Calculated properties

Ag2CdSnTe2Se2 (Fmm2) was studied in r2SCAN+rVV10, where its cell volume per atom equals 30.3 Å3/atom.